{"compound": "monoclinic Y6GaTe5", "space_group": "C2/m", "system": "La substituting for Y (site 1 of 2), 1 in 18", "method": "MACE-MPA-0 (machine-learned potential)", "substitution energy E_sub [eV]": -0.31}
{"compound": "tetragonal In3Ga2AlSb6", "space_group": "P-4m2", "system": "Cd substituting for Ga, 1 in 4", "method": "LDA", "remark": "doubtful: it includes the strain energy of another functional's geometry", "substitution energy E_sub [eV]": 0.59}
{"compound": "La2CoZnBi", "space_group": "P4/mmm", "system": "Mg substituting for Zn, 1 in 6", "method": "HSE06", "remark": "doubtful: the cells may differ in a second way, such as a distortion that only some of them made, so their differences needn't come from the stated change", "substitution energy E_sub [eV]": -0.08}
{"compound": "rhombohedral Ba3Cr2O8", "space_group": "R-3m", "system": "Sr substituting for Ba (10-fold site), 1 in 6", "method": "GGA-PBEsol", "substitution energy E_sub [eV]": 0.14}
{"compound": "tetragonal La3ScZn4", "space_group": "P4/mmm", "system": "Ti substituting for Sc, 1 in 4", "method": "TM", "remark": "doubtful: it includes the strain energy of another functional's geometry", "substitution energy E_sub [eV]": 0.43}
{"compound": "tetragonal Sr2MgIn7", "space_group": "P-4m2", "system": "Sn substituting for In (site 2 of 5), 1 in 28", "method": "PET-OMat-S (machine-learned potential)", "substitution energy E_sub [eV]": 0.13}
{"compound": "CeNiB4", "space_group": "I4/mmm", "system": "Nd substituting for Ce (21-fold site), 1 in 4", "method": "GGA-PBEsol", "substitution energy E_sub [eV]": 0.13}
{"compound": "rhombohedral SrNiCuGa", "space_group": "R3m", "system": "Zn substituting for Cu, 1 in 8", "method": "BEEF-vdW", "remark": "doubtful: it includes the strain energy of another functional's geometry", "substitution energy E_sub [eV]": -0.12}
{"compound": "Cd3ZnS4", "space_group": "P-4m2", "system": "In substituting for Cd (site 2 of 2), 1 in 12", "method": "HSE06", "remark": "doubtful: it includes the strain energy of another functional's geometry", "substitution energy E_sub [eV]": 1.21}
{"compound": "Cd3Tl2Sb3", "space_group": "P-1", "system": "Se substituting for Sb (next to 3 Cd and 1 Sb), 1 in 12", "method": "r²SCAN", "remark": "doubtful: it includes the strain energy of another functional's geometry", "substitution energy E_sub [eV]": -0.24}
{"compound": "Cu2HgSnSSe3", "space_group": "Cm", "system": "Bi substituting for Se (site 1 of 2), 1 in 12", "method": "vdW-DF3-opt1", "remark": "doubtful: it includes the strain energy of another functional's geometry", "substitution energy E_sub [eV]": 1.15}
{"compound": "xifengite (Fe5Si3)", "system": "Pd substituting for Fe (15-fold site), 1 in 20", "method": "GGA-PBEsol", "substitution energy E_sub [eV]": -0.12}
{"compound": "TiCu6Al6", "space_group": "C2/m", "system": "Pb substituting for Al (site 2 of 3), 1 in 12", "method": "r²SCAN+rVV10+SOC", "remark": "doubtful: it includes the strain energy of another functional's geometry", "substitution energy E_sub [eV]": 1.98}
{"compound": "Ir2NiCu2Al5", "space_group": "Amm2", "system": "Si substituting for Al (next to 6 Al, 6 Cu and 2 Ni), 1 in 20", "method": "PET-MAD-S 1.6 (machine-learned potential)", "substitution energy E_sub [eV]": 0.92}
{"compound": "monoclinic ZrAg5", "space_group": "C2/m", "system": "Au substituting for Ag (next to 12 Ag), 1 in 30", "method": "HSE06", "substitution energy E_sub [eV]": -0.11}
{"compound": "monoclinic Sc6InAl5", "space_group": "C2/m", "system": "Cd substituting for Al (site 3 of 3), 1 in 10", "method": "r²SCAN", "substitution energy E_sub [eV]": 0.27}
{"compound": "Cu2ZnSnS4", "space_group": "I-4", "system": "Te substituting for S, 1 in 16", "method": "LDA", "remark": "doubtful: it includes the strain energy of another functional's geometry", "substitution energy E_sub [eV]": 1.19}
{"compound": "trigonal Hf2SnS4Se2", "space_group": "P3m1", "system": "Bi substituting for S (site 4 of 4), 1 in 16", "method": "rVV10", "substitution energy E_sub [eV]": 3.32}
{"compound": "Co", "space_group": "Fm-3m", "system": "Hf substituting for Co, 1 in 27", "method": "vdW-DF-cx", "remark": "doubtful: it includes the strain energy of another functional's geometry", "substitution energy E_sub [eV]": -0.13}
{"compound": "tetragonal Y2PdGa7", "space_group": "P-4m2", "system": "Cd substituting for Ga (site 2 of 5), 1 in 28", "method": "GGA-PBEsol", "substitution energy E_sub [eV]": 0.07}
{"compound": "BiSb2Te3", "space_group": "P-3m1", "system": "P substituting for Te (next to 3 Sb), 1 in 18", "method": "r²SCAN+rVV10", "remark": "doubtful", "substitution energy E_sub [eV]": 0.94}
{"compound": "tetragonal MgHgZn2S4", "space_group": "I-42m", "system": "In substituting for Hg, 1 in 4", "method": "PET-OMat-S (machine-learned potential)", "substitution energy E_sub [eV]": -0.44}
{"compound": "monoclinic Y5TiN6", "space_group": "C2/m", "system": "S substituting for N (site 1 of 2), 1 in 18", "method": "SevenNet-0 (machine-learned potential)", "substitution energy E_sub [eV]": 0.27}
{"compound": "triclinic ordered Hf0.4Zr0.6Se2", "space_group": "P-1", "system": "As substituting for Se (site 3 of 5), 1 in 20", "method": "r²SCAN", "remark": "doubtful: it includes the strain energy of another functional's geometry", "substitution energy E_sub [eV]": 2.28}